Calculated properties

Q: What does r²SCAN+D3(BJ)-ATM give for In4Al7GeP12 (P1) (far pair) (remark: doubtful: the reference from which the result counts may be unsound)?
A: The pair interaction energy (negative = attractive) is -0.218 eV.

Task: estimate the HSEsol result for Al27 Ir8 Ta1 (R3m, no. 160) (two solute atoms far from each other) (remark: doubtful: it includes the strain energy of another functional's geometry).
Answer: pair interaction energy (negative = attractive) 0.634 eV

Task: estimate the rev-vdW-DF2 result for Al4 C4 Pb1 V7 (Cm, no. 8) (two dopants in close proximity) (remark: doubtful: it includes the strain energy of another functional's geometry).
Answer: pair interaction energy (negative = attractive) -3.049 eV

Task: estimate the PET-OMat-S (machine-learned potential) result for Nb8FeS9 (R3m) (close pair).
Answer: pair interaction energy (negative = attractive) 0.185 eV

Q: What does SOGGA11 give for Mn7FeAl8 (Fd-3m) (far pair) (remark: doubtful: it includes the strain energy of another functional's geometry)?
A: The pair interaction energy (negative = attractive) is 0.161 eV.

Task: estimate the PBEsol result for Bi3 Rh6 Se1 Te8 (P1, no. 1) (two dopants in close proximity) (remark: doubtful: the reference from which the result counts may be unsound).
Answer: pair interaction energy (negative = attractive) 0.055 eV

Task: estimate the SevenNet-l3i5 (machine-learned potential) result for Fe11 Ru1 Si2 (R3m, no. 160) (two solute atoms far from each other).
Answer: pair interaction energy (negative = attractive) -0.939 eV

Q: What does r2SCAN give for Ag1 Au9 Cu8 (Cm, no. 8) (two solute atoms far from each other) (remark: doubtful: the cell, or its vacuum, may be too small for this result)?
A: The pair interaction energy (negative = attractive) is 0.121 eV.

Task: estimate the PET-OMat-S (machine-learned potential) result for B1 Ge5 N8 (P1, no. 1) (two dopants in close proximity).
Answer: pair interaction energy (negative = attractive) 0.841 eV

Task: estimate the PET-OMAD-S (machine-learned potential) result for Al4 Co1 Ir2 Ru5 Ti4 (Imm2, no. 44) (intermediate pair).
Answer: pair interaction energy (negative = attractive) 0.203 eV

Q: What does HSE06 give for Mg2Hg3Zn2SbTe6 (P1) (close pair) (remark: doubtful: it includes the strain energy of another functional's geometry)?
A: The pair interaction energy (negative = attractive) is -0.351 eV.

Q: What does r²SCAN+SOC give for Ga1 In3 La3 Zn8 (P1, no. 1) (two solute atoms far from each other) (remark: doubtful: it includes the strain energy of another functional's geometry)?
A: The pair interaction energy (negative = attractive) is -0.007 eV.

Task: estimate the HSE06 result for Sc7 Si16 W1 (P$\bar{1}$, no. 2) (two dopants in close proximity) (remark: doubtful: it includes the strain energy of another functional's geometry).
Answer: pair interaction energy (negative = attractive) -0.054 eV

Q: What does HSE06 give for Cl1 Hf2 Pd2 Te7 (P$\bar{3}$m1, no. 164) (intermediate pair) (remark: doubtful: it includes the strain energy of another functional's geometry)?
A: The pair interaction energy (negative = attractive) is 1.317 eV.

Q: What does HSE06 give for As9 Ga3 La6 Pt2 Rh10 (C2, no. 5) (intermediate pair) (remark: doubtful: it includes the strain energy of another functional's geometry)?
A: The pair interaction energy (negative = attractive) is -0.351 eV.

Task: estimate the PET-MAD-S 1.6 (machine-learned potential) result for TaTi7Ru6Cu2 (Cm) (close pair).
Answer: pair interaction energy (negative = attractive) -0.001 eV